Calculations on K2TaNbO6 [Cm] with PBEsol yield a formation energy from the elements of -2.67 eV per atom.

With r2SCAN, we obtain for Hf2Ni3CuGa2 intermetallic [P3m1, no. 156] a formation energy from the elements of -0.56 eV per atom.

Calculations on titanium tantalum vanadium carbide (TiTa2VC3) [R3m, no. 160] with PBEsol yield a formation energy from the elements of -0.65 eV per atom.

Calculations on MnCoNi2 intermetallic [C2/m, no. 12] with PBEsol yield a formation energy from the elements of 0.06 eV per atom.

Calculations on Sc3Ir2Hg3 intermetallic [P-62m, no. 189] with HSE06 yield a formation energy from the elements of -0.72 eV per atom.

With LDA, we obtain for cubic cesium lead bromide a formation energy from the elements of -1.56 eV per atom.

Calculations on PbSnSeTe [P4mm, no. 99] with WC (remark: doubtful: it includes the strain energy of another functional's geometry) yield a formation energy from the elements of -0.37 eV per atom.

Calculations on NbCuAl intermetallic [Imma, no. 74] with HSE06 (remark: doubtful: it includes the strain energy of another functional's geometry) yield a formation energy from the elements of -0.34 eV per atom.

Calculations on LuPd3Au intermetallic [P1, no. 1] (ordered P1 structure with 44% unlike-atom pairs) with PET-OMAD-S (machine-learned potential) yield a formation energy from the elements of -0.56 eV per atom.

With LDA, we obtain for La4H11F [Cm] (remark: doubtful: it includes the strain energy of another functional's geometry) a formation energy from the elements of -1.00 eV per atom.

With optB86b-vdW, we obtain for iron tin silicide (FeSnSi2) [Cmcm, no. 63] (remark: doubtful: it includes the strain energy of another functional's geometry) a formation energy from the elements of -0.03 eV per atom.

Calculations on Mg3HgSe2Te2 [Amm2, no. 38] with GAM (remark: doubtful: it includes the strain energy of another functional's geometry) yield a formation energy from the elements of -0.45 eV per atom.